Simulation summary

[DFT-r2SCAN] Ti2Ni2GaBi [I-42d]: elastic modulus c11 = 228 GPa, elastic modulus c12 = 85.5 GPa, elastic modulus c13 = 82.1 GPa, elastic modulus c33 = 224 GPa, elastic modulus c44 = 71.8 GPa, elastic modulus c66 = 72.7 GPa
[r²SCAN and HSE06] Sr3O2(AsO4) [Cmc21]: elastic modulus c11 = 107 GPa, elastic modulus c12 = 33.5 GPa, elastic modulus c13 = 51.5 GPa, elastic modulus c22 = 82.9 GPa, elastic modulus c23 = 50.4 GPa, elastic modulus c33 = 107 GPa
[DFT-r2SCAN] MgTiSiO5 [Cc]: elastic modulus c46 = 6.3 GPa
[DFT-r2SCAN] bazirite (barium zirconium trisilicate): elastic modulus c11 = 172 GPa, elastic modulus c12 = 69.2 GPa, elastic modulus c13 = 80.2 GPa, elastic modulus c33 = 188 GPa, elastic modulus c44 = 51.9 GPa
[DFT-r2SCAN] quartz-type boron orthophosphate [P3121]: elastic modulus c11 = 177 GPa, elastic modulus c12 = 38.2 GPa, elastic modulus c13 = 49.2 GPa, elastic modulus c33 = 242 GPa, elastic modulus c44 = 118 GPa, elastic modulus c14 = 11.7 GPa
[r²SCAN+rVV10 and r²SCAN] Zn2Sn2As3P [C2]: elastic modulus c46 = 0.0 GPa
[r²SCAN+rVV10 and r²SCAN] InS (indium(II) sulfide) [R3m]: elastic modulus c11 = 83.2 GPa, elastic modulus c12 = 28.7 GPa, elastic modulus c13 = 13.9 GPa, elastic modulus c33 = 34.4 GPa, elastic modulus c44 = 11.3 GPa, elastic modulus c14 = 3.3 GPa
[DFT-r2SCAN] Zn2GaPN4 [I-4]: elastic modulus c16 = 0.4 GPa
[r²SCAN+rVV10 and r²SCAN] Sr2ScGaSe5 [Cmc21]: elastic modulus c11 = 109 GPa, elastic modulus c12 = 25.0 GPa, elastic modulus c13 = 31.5 GPa, elastic modulus c22 = 67.8 GPa, elastic modulus c23 = 35.8 GPa, elastic modulus c33 = 69.7 GPa
[DFT-r2SCAN] Cd2SnGeP4 [I-4]: elastic modulus c11 = 102 GPa, elastic modulus c12 = 52.1 GPa, elastic modulus c13 = 55.3 GPa, elastic modulus c33 = 95.4 GPa, elastic modulus c44 = 47.0 GPa, elastic modulus c66 = 45.2 GPa
[DFT-r2SCAN] Na2MgSiO4 [Pc]: elastic modulus c46 = 0.1 GPa
[r²SCAN and PBEsol+U] AgCrS2 (silver chromium disulfide) [R3m]: elastic modulus c11 = 130 GPa, elastic modulus c12 = 47.2 GPa, elastic modulus c13 = 60.4 GPa, elastic modulus c33 = 178 GPa, elastic modulus c44 = 21.2 GPa, elastic modulus c14 = -2.8 GPa
[r²SCAN+rVV10 and r²SCAN] MgZnTe2 [Pmn21]: elastic modulus c11 = 72.8 GPa, elastic modulus c12 = 23.5 GPa, elastic modulus c13 = 35.9 GPa, elastic modulus c22 = 73.9 GPa, elastic modulus c23 = 38.8 GPa, elastic modulus c33 = 59.9 GPa
[r²SCAN+rVV10 and r²SCAN] BiAsN [Cm]: elastic modulus c46 = 1.4 GPa
[DFT-r2SCAN] LaZrF7 [P21]: elastic modulus c44 = 17.1 GPa, elastic modulus c55 = 17.1 GPa, elastic modulus c66 = 61.6 GPa, elastic modulus c15 = 4.5 GPa, elastic modulus c25 = 7.8 GPa, elastic modulus c35 = -6.9 GPa
[r²SCAN+rVV10 and r²SCAN] CdZnTe2 [Cm]: elastic modulus c44 = 16.3 GPa, elastic modulus c55 = 21.0 GPa, elastic modulus c66 = 15.2 GPa, elastic modulus c15 = 7.8 GPa, elastic modulus c25 = -3.0 GPa, elastic modulus c35 = -1.2 GPa